We ran HSE06 ΔSCF on r2SCAN+rVV10 geometries on a surface Al atom (bonded to 5 O, and to Cl of the adsorbate; 0.3 Å below the adsorbate-free surface's top heavy atom) beside intact adsorbed SiMe3Cl on clean α-Al2O3(1-102) (at a coverage of 0.82/nm²) (remark: its lab check passed, but had no case like this; its calibration, in a metal, may not carry over; at best metastable, as a reacted form is lower) and found that its Al 2p3/2 core-level binding energy (CLBE, from the surface's pre-adsorption vacuum level, aligned to one measured peak) is 79.32 eV. When an O atom (bonded to 2 Ga and 1 Zn at 1.78 to 2.02 Å) in amorphous gallium-zinc oxide (2:1 Ga:Zn) (pristine structure from quench run 7) is calculated with HSE06 on r2SCAN geometries (remark: such values missed their lab check; a learned potential made the glass), the NQCC C_Q for ¹⁷O is 5.91 MHz. We ran ωB97M-V/SMD//B3LYP-D4 with no outer waters on aqueous [TiO(C6H5O3)(OH)3]²⁻ (distorted octahedral, singlet, ligand bound by 1 carbonyl O and 1 phenolic O; ligand, in any protonation state: maltolate) and found that its Ti–ligand phenolic O Wiberg bond index is 0.41, its bond order (Wiberg) between Ti and the ligand carbonyl O is 0.12, its Ti–O(oxo) Wiberg bond order is 1.70, its lowest Ti–hydroxide bond order (Wiberg) is 0.59 and its largest Ti–hydroxide Wiberg bond order is 0.62. When the etch step (*Si)2(*SiCl)SiCl + CF3(g) → (*Si)2SiCl(CF3) + *SiCl• (CF3• breaking the Si-Si dimer bond) on Cl-Si(100) surface (2×1, 1 Cl on each dimer atom) (cell area 1.18 nm²) is calculated with transition-state theory on HSE06-D3(BJ)//r2SCAN+rVV10 with a ωB97M-V cluster correction (remark: r2SCAN+rVV10 missed its lab check on barriers; a lower path may exist; semilocal DFT tends to lower or remove radicals' barriers), the log10(r/s⁻¹) for barrier crossing per vacant site from the gas at 1 Torr and 25 °C is -12.7, the log10(r/s⁻¹) for barrier crossing per vacant site from the gas at 1 Torr and 250 °C is -6.6, the log10(r/s⁻¹) for barrier crossing per vacant site from the gas at 1 Torr and 600 °C is -3.2, the log10 k (k in s⁻¹, reaction from the adsorbed state, 25 °C) is -4.5 and the log10 k (k in s⁻¹, reaction from the adsorbed state, 250 °C) is 2.1. We ran G0W0@ωB97X-D3(BJ)//ωB97X-D3(BJ) on gaseous GeCl2(NMe3) (name: dichloro(trimethylamine)germanium) and found that its binding energy of occupied level 1 counted down from the HOMO, degenerate levels counted once is 8.9 eV, its binding energy of occupied level 2 counted down from the HOMO, degenerate levels counted once is 10.5 eV, its binding energy of occupied level 3 counted down from the HOMO, degenerate levels counted once is 10.8 eV, its binding energy of occupied level 4 counted down from the HOMO, degenerate levels counted once is 10.9 eV, its binding energy of occupied level 5 counted down from the HOMO, degenerate levels counted once is 11.5 eV and its binding energy of occupied level 6 counted down from the HOMO, degenerate levels counted once is 11.9 eV. We ran r²SCAN on a defect pair of a S atom occupying an O lattice site and a vacancy on the O sublattice in ZnO (at the lowest point of the migration energy curve) (remark: a rival form or path lies close; not checked against measurements) and found that its lowest principal value of the elastic dipole tensor for q = +2, EF = E_VBM (positive = expansive) is 19.7 eV, its second-largest principal value of the elastic dipole tensor Pij at q = +2 with the Fermi level at the valence band edge (positive sign for expansion) is 25.2 eV and its most positive principal value of the elastic dipole tensor for charge state +2, Fermi level pinned at the VBM (positive for an expansive defect) is 26.7 eV. We ran LAK + Landauer transport on Ti segregated to the Σ17 (530)[001] symmetrical tilt grain boundary in body-centered cubic Mo (sitting substitutionally on Mo positions, solute excess counted as 3.46 solute atoms per nm²) (remark: the same calculation in r2SCAN missed its lab check on pure metals' clean boundaries; the solute hardly binds there; the solute's site lies off the boundary plane; may not be converged) and found that its ΔRA relative to the clean boundary is 0.196 fΩ m², its RA is 1.13 fΩ m², its mean reflection coefficient for electrons is 56.7 % and its Landauer–Büttiker conductance per unit area is 0.5007 ×10¹⁵ S/m². We ran r²SCAN on a S atom occupying an O lattice site in monoclinic HfO2 (charge -1, at a 3-fold site of O, C1 symmetry, atom: the defect's S, with 3 Hf and 5 O as neighbours) and found that its on-site force constant along the stiffest axis (all other atoms fixed) is 31.3 eV/Å², its on-site force constant along the intermediate principal axis (all other atoms fixed) is 12.5 eV/Å² and its lowest eigenvalue of the single-atom Hessian (all other atoms frozen) is 5.65 eV/Å². When a Cd atom occupying a Si lattice site in β-Si3N4 (charge state -2) is calculated with GGA-PBEsol (remark: its small supercell probably lowers the symmetry), the distance between Cd and its 2 nearest N neighbours is 2.06 Å, the Cd–N bond-stretching force constant (2 nearest N neighbours) is 12.0 eV/Å², the Cd–N distance (3rd to 4th nearest N atoms) is 2.09 Å and the spring constant for stretching between cadmium and the 3rd to 4th closest nitrogen atoms is 10.5 eV/Å². When the dissociation of adsorbed CC(O)O to adsorbed CO2 and C on the Ru(10-15) surface with atomic oxygen preadsorbed at a coverage of 14.8 nm⁻² (supercell area of 1.35 nm²) is calculated with rev-vdW-DF2 (remark: this method missed its lab check on clean surfaces' barriers; the layer rearranges into a higher form than its reference, and a lower one may exist; the search may have missed a lower arrangement of the layer), the ETS − EIS, with the adsorbed reactant as initial state is 0.62 eV. When the etch step (*Ge)2(*GeH)Ge(OH) + HF(g) + H2O(g) → (*Ge)2GeF(OH) + *GeH2 + H2O(g) (HF breaking the Ge-Ge dimer bond, with H2O as the proton's relay) on Ge(100)-(2×1) surface with one OH and one H per dimer (all OH on the same side of the dimer row) (at the Ge initially bonded to O at 1.80 Å and to Ge at 2.44, 2.45 and 2.51 Å, breaking its 2.51 Å bond, 1.28 nm² cell) is calculated with transition-state theory on RPBE//r2SCAN+rVV10 (remark: r2SCAN+rVV10 missed its lab check on barriers; a higher saddle may lie on the way), the log10 k (k in s⁻¹, reaction from the adsorbed state, 25 °C) is -18.9, the log10 k (k in s⁻¹, reaction from the adsorbed state, 250 °C) is -4.8 and the log10 k (k in s⁻¹, reaction from the adsorbed state, 600 °C) is 2.6. When Sc on Ga's site next to interstitial F in wurtzite GaN [P63mc] (net spin 0 μB at charge +1 and 1 μB at charge 0) is calculated with r²SCAN (remark: the same atoms are lower as another defect; one charge is never the lowest (negative U); one charge would lose its carrier to a band; this method missed its lab check), the charge-state transition level (0/+1) referenced to the VBM is -0.08 eV and the charge-state transition level (0/+1) under the CBM is 2.44 eV.